Crystal & System & Functional & Remark & Result \\
\hline
amorphous In-Ga-Zn oxide (In:Ga:Zn = 10:1:1) & In atom (bonded to 5 O; to 6 O without the defect; 2.26 Å from the defect) at an O vacancy (charge +2; the missing O was bonded to 3 In; nearest metals In at 2.3 Å, In at 2.5 Å, In at 3.0 Å, In at 3.2 Å and In at 3.5 Å) & LAK on r2SCAN geometries & such values missed their lab check, which had only other elements; a learned potential made the glass & C_Q (e²qQ/h) of ¹¹⁵In -222 MHz \\
a-InGaZnO₄ (cooling rate 270 K/ps) & In atom (bonded to 4 O; 3.60 Å from the defect) at an O vacancy holding two H (charge 0; as two H on metals; the missing O was bonded to 2 Ga and 1 Zn; nearest metals Zn at 1.8 Å, Ga at 2.0 Å, Ga at 2.2 Å, In at 3.6 Å and Zn at 3.7 Å) & LAK on r2SCAN geometries & such values missed their lab check, which had only other elements; a learned potential made the glass; includes a lasting rearrangement of the glass & C_Q (e²qQ/h) of ¹¹⁵In 175 MHz \\
amorphous ternary oxide containing indium and gallium in a mole ratio of 1 to 1 & In atom (bonded to 6 O; 2.75 Å from the defect) at an O vacancy (charge 0; the missing O was bonded to 3 In and 1 Ga; nearest metals Ga at 1.7 Å, In at 2.0 Å, In at 2.5 Å, In at 2.7 Å and In at 3.2 Å) & r²SCAN & such values missed their lab check, which had only other elements; a learned potential made the glass; it may ionize in a larger cell & C_Q (e²qQ/h) of ¹¹⁵In -191 MHz; EFG tensor asymmetry 0.30 \\
a-In–Ga–Zn–O with cation ratio In:Ga:Zn = 2:1:1 & In atom (bonded to 6 O; to 5 O without the defect; 3.85 Å from the defect) at interstitial H (charge -1; as H on metal; nearest metals Zn at 1.6 Å, In at 1.8 Å, In at 3.2 Å, In at 3.4 Å and Ga at 3.5 Å) & r²SCAN & such values missed their lab check, which had only other elements; a learned potential made the glass; usually not the lowest form at this charge; includes a lasting rearrangement of the glass & C_Q (e²qQ/h) of ¹¹⁵In 172 MHz; EFG tensor asymmetry 0.55 \\
amorphous In-Ga-Zn oxide (In:Ga:Zn = 4:2:3) & In atom (bonded to 5 O at 2.06 to 2.41 Å), defect-free, quenched sample 6 & LAK on r2SCAN geometries & such values missed their lab check, which had only other elements; a learned potential made the glass & C_Q (e²qQ/h) of ¹¹⁵In 156 MHz \\
amorphous In₂O₃ & In atom (bonded to 5 O; to 6 O without the defect; 2.66 Å from the defect) at an O vacancy (charge +2; the missing O was bonded to 4 In; nearest metals In at 2.2 Å, In at 2.3 Å, In at 2.3 Å, In at 2.7 Å and In at 3.6 Å) & LAK on r2SCAN geometries & such values missed their lab check, which had only other elements; a learned potential made the glass; includes a lasting rearrangement of the glass & C_Q (e²qQ/h) of ¹¹⁵In 345 MHz \\
amorphous ternary oxide containing indium and gallium in a mole ratio of 2 to 1 & In atom (neighbours O at 2.15, 2.16, 2.22, 2.33, 2.38 and 2.63 Å; H at 1.82 Å; nearest metal Ga at 3.12 Å; 1.82 Å from the defect) at an O vacancy holding one H (charge +1; as H on metal; the missing O was bonded to 2 In and 1 Ga; nearest metals In at 2.0 Å, In at 2.1 Å, Ga at 2.8 Å, In at 3.1 Å and Ga at 3.2 Å) & LAK on r2SCAN geometries & such values missed their lab check, which had only other elements; a learned potential made the glass; includes a lasting rearrangement of the glass & C_Q (e²qQ/h) of ¹¹⁵In -253 MHz; EFG tensor asymmetry 0.68 \\
amorphous In-Ga-Zn oxide (In:Ga:Zn = 3:1:2) & In atom (bonded to 5 O at 2.08 to 2.16 Å), defect-free, quenched sample 7 & HSE06 on r2SCAN geometries & such values missed their lab check, which had only other elements; a learned potential made the glass & C_Q (e²qQ/h) of ¹¹⁵In 214 MHz \\